DFT results

Task: estimate the r2SCAN result for the (221) surface of MgZr3 (Pm-3n).
Answer: γ_surf 1.59 J/m^2

Task: estimate the r2SCAN+rVV10 result for InBiO2(2 0 -1) surface (P21/m).
Answer: γ_surf 0.73 J/m^2

Task: estimate the r2SCAN result for the (211) surface of YNi4Cu8 (I4/mmm) (no spin).
Answer: γ_surf 1.87 J/m^2

Q: What does r2SCAN give for Bi2PbO6(1 1 0) surface (P42/mnm)?
A: The γ_surf is 0.44 J/m^2.

Q: What does r2SCAN+rVV10 give for LaAsTe(1 0 2) surface (Pnma) (remark: may be polar)?
A: The γ_surf is 0.86 J/m^2.

Task: estimate the r2SCAN result for the (211) surface of Na3TeF (Pm-3m).
Answer: γ_surf 0.48 J/m^2

Q: What does r2SCAN give for BeAs2(2 1 1) surface (I4122) (remark: may be polar)?
A: The γ_surf is 0.48 J/m^2.

Q: What does r2SCAN give for In4Au2Pr(1 1 1) surface (Pnma) (remark: perhaps lowered by a distortion)?
A: The γ_surf is 0.86 J/m^2.

Task: estimate the r2SCAN result for GaMgNd(11-21) surface (P-62m).
Answer: γ_surf 1.09 J/m^2

Q: What does r2SCAN give for L12 Pd3Ti(2 1 1) surface?
A: The γ_surf is 1.99 J/m^2.

Q: What does r2SCAN give for VHfF6(1 0 0) surface (Fm-3m)?
A: The γ_surf is 0.47 J/m^2.

Q: What does r2SCAN give for the (10-14) surface of Fe5Co2 (R-3m)?
A: The γ_surf is 2.79 J/m^2.

Task: estimate the r2SCAN result for IrGdSi3(1 0 1) surface (I4mm).
Answer: γ_surf 1.41 J/m^2

Q: What does r2SCAN give for ZrRh2Si(2 0 1) surface (Pnma)?
A: The γ_surf is 2.15 J/m^2.

Task: estimate the r2SCAN result for perovskite OsSrO3(2 1 0) surface (Pnma).
Answer: γ_surf 1.26 J/m^2

Q: What does r2SCAN give for CsCl-type argentous fluoride(2 1 1) surface?
A: The γ_surf is 0.51 J/m^2.

Task: estimate the r2SCAN+rVV10 result for the (0001) surface of InSnS3 (R-3).
Answer: γ_surf 0.17 J/m^2

Q: What does r2SCAN give for GaIr2CaSi(1 0 4) surface (P4/nmm)?
A: The γ_surf is 1.62 J/m^2.

Q: What does r2SCAN give for Sc4As3S(2 0 1) surface (Cmmm)?
A: The γ_surf is 0.68 J/m^2.

Q: What does r2SCAN+rVV10 give for SrLiN(1 0 1) surface (P42/mmc)?
A: The γ_surf is 0.89 J/m^2.

Q: What does r2SCAN give for Cr3Si-type PtMo3(3 1 0) surface?
A: The γ_surf is 2.93 J/m^2.

Task: estimate the r2SCAN result for monoclinic Cr3Se4(2 0 -1) surface (C2/m).
Answer: γ_surf 0.36 J/m^2

Task: estimate the r2SCAN result for PbCl2-type barium dichloride(0 1 0) surface.
Answer: γ_surf 0.33 J/m^2

Task: estimate the r2SCAN result for the (101) surface of Hf2Pd3P3 (Pnma).
Answer: γ_surf 1.23 J/m^2

Task: estimate the r2SCAN result for a (11-20) slab of potassium tetraselenoantimonate (K3SbSe4) (R3c).
Answer: γ_surf 0.23 J/m^2

Task: estimate the r2SCAN+rVV10 result for the (310) surface of In2Sn (C2/m) (remark: perhaps lowered by a distortion).
Answer: γ_surf 0.43 J/m^2

Task: estimate the r2SCAN result for Zn5Pd6Mn(1 3 1) surface (Cmmm).
Answer: γ_surf 1.59 J/m^2

Task: estimate the r2SCAN result for the (102) surface of BeZnGe2As4 (I-4).
Answer: γ_surf 0.84 J/m^2

Q: What does r2SCAN give for Al3Pd2La(20-21) surface (P6/mmm)?
A: The γ_surf is 1.44 J/m^2.

Task: estimate the r2SCAN result for NiCo2Ge2(2 1 1) surface (Pmma).
Answer: γ_surf 1.76 J/m^2

Task: estimate the r2SCAN result for IrLi3(3 3 1) surface (Fm-3m).
Answer: γ_surf 0.07 J/m^2

Q: What does r2SCAN give for HgCuAgSiSe4(1 1 0) surface (I-4)?
A: The γ_surf is 0.42 J/m^2.